r2SCAN meta-GGA predicts that Hf5Al4 (space group P63/mcm) has a calculated density of 9.662 g/cm^3, an average nearest-neighbor distance of 2.819 Å, a unit cell dimension a of 8.300 Å, a c-axis lattice parameter of 5.763 Å and a first-shell ⟨d⟩ at the Hf site of 3.056 Å.
DFT (PBEsol) gives Au5In4Bi (space group P3m1) an E_form of -0.09 eV atom⁻¹.
DFT (PBEsol) predicts that rhombohedral TcCsF6 (space group R-3m, No. 166) ((0001) in-plane biaxial strain of +3%, no out-of-plane cell relaxation) (remark: doubtful: the average over energy may be far from the value at the Fermi level itself, and can even change the other way) has a D(E) averaged from about 0.2 eV below to about 0.2 eV above EF of 1.982 states/eV per atom.
PET-OMat-S (machine-learned potential) predicts that trigonal Al3Ni2Co (space group P-3m1, No. 164) has a cell volume per atom of 11.9 Å³/atom.
r2SCAN meta-GGA predicts that cubic Sn2Bi2O7 (biaxial ε∥ = -2%, (110) plane) has an electron effective mass of 0.39 m0.
optPBE-vdW gives tetragonal MnCdO3 (space group I4/mcm, No. 140) (remark: not the ground state) a total magnetic moment per atom of 0.60 μB/atom.
HSE12 gives rhombohedral BiOsCa2O6 (space group R-3, No. 148) (remark: doubtful: the result may have an error that comes from the set-up or the analysis) an energy at which optical absorption first reaches 10 per micrometre of 3.342 eV, a reflectance at 589 nm of 17.18 %, a 589 nm refractive index of 2.416, an optical constant k at λ = 589 nm of 0.000, a 193 nm refractive index of 2.095 and an optical constant k at λ = 193 nm of 0.825.
SevenNet-0 (machine-learned potential) gives tetragonal Ni4PdMn3 (space group I4/mmm, No. 139) (remark: doubtful: it relaxed to a cell whose proportions differ from the given one's by over 8%) an elastic stiffness c44 of 61.42 GPa, a Poisson's ratio (Hill) of 0.351, an aggregate compressional wave velocity VP of 5.057 km s⁻¹, a transverse sound velocity vt of the polycrystalline aggregate of 2.424 km s⁻¹ and a Debye temperature (elastic) of 348.6 K.
LAK gives KAlSeTe (space group P21) (remark: doubtful: it includes the strain energy of another functional's geometry) a relative energy E_rel (reference: I212121 ordering) of -13.41 meV per atom.
r2SCAN meta-GGA gives Li2SnGeSe4 (space group Cm) (on the lattice of Li2SnGeS4) a hole conductivity effective mass (directional harmonic mean) of 0.444 m0.
HSE06 hybrid DFT predicts that tetragonal SiS2 (space group I-42d, No. 122) (+3.6% [110]/[001] shear strain) has a calculated band gap of 4.28 eV.
DFT (PBEsol) gives monoclinic Cd2Cu2Ba2S5 (space group C2/m, No. 12) a transverse sound velocity vt of the polycrystalline aggregate of 2.110 km s⁻¹ and a Debye temperature (elastic) of 249.6 K.